| Crystal | Method | Remark | ΔE of reaction with adsorbates at infinite separation [eV] |
|---|---|---|---|
| the reaction Ta(NH3)Br* → TaBr* + NH3* on N-terminated ε-TaN(10-11) | RPBE//rev-vdW-DF2 | this method puts whole depositions too far uphill | -0.40 |